Computed values

| Compound | Functional | Remark | Activation barrier from the separately adsorbed reactants [eV] |
|---|---|---|---|
| MoOF4* + SiH3* → MoOF3* + SiH3F* on Mo(110) | optB88-vdW//rev-vdW-DF2 | the same calculation in rev-vdW-DF2 missed its lab check | 0.46 |
| the reaction SiH4* + Cl* → SiH3* + HCl* on Ni/Si-terminated NiSi(111) | r2SCAN+rVV10//rev-vdW-DF2 | the same calculation in rev-vdW-DF2 missed its lab check; DFT didn't follow the whole path | 1.31 |